Sr₂HfS₄ [P2₁/m, no. 11] by r2SCAN+rVV10 shifted to the HSE06 gap => refractive index at long wavelengths 2.20, electronic permittivity 4.85, refractive index at 589 nm 2.30, birefringence at long wavelengths 0.058, birefringence at 589 nm 0.062, Abbe number 16
Sc₄Rh₂PdSn [R3̄m, no. 166] by DFT (r2SCAN) => field gradient Vzz (Sn) 0.23 ×10²¹ V/m², field gradient's asymmetry (Sn) 0.00
KSrInTe3 [Cmcm] by r2SCAN+rVV10 => formation energy -1.21 eV per atom
Ca4GeI4 [C2/m] by r2SCAN+rVV10 => electrons per atom (filled shells, Ge 4s) 1.7, band centre from the valence band top (filled shells, Ge 4s) -7.34 eV, electrons per atom (filled shells, Ge 4p) 4.6, band centre from the valence band top (filled shells, Ge 4p) -0.85 eV, electrons per atom (filled shells, I 5p) 5.7, band centre from the valence band top (filled shells, I 5p) -4.44 eV
ZrTi₄Rh₅ [P4/mmm, no. 123] by DFT (r2SCAN) => unscreened plasma energy of free electrons 4.17 eV, least unscreened plasma energy over polarisations 2.11 eV, lowest plasmon 11.24 eV, sunlight absorbed by an opaque piece 43 %, daylight through a 10 nm film 30 %, width of hyperbolic range 0.00 eV
CaMg₇Ni₅ [Imm2, no. 44] by DFT (r2SCAN) => wavelength (dip in reflectance) 530 nm, reflectance (dip in reflectance) 51 %
LaAg₂Cl₅ [C2/c, no. 15] by r2SCAN+rVV10 => volume 26.6 Å³ per atom
Ag₄Zn₅Al₂ [P2/m, no. 10] by DFT (r2SCAN) => colour CIELAB (L*) 89, colour CIELAB (a*) 0.00, colour CIELAB (b*) -2, colour CIELAB (C*) 2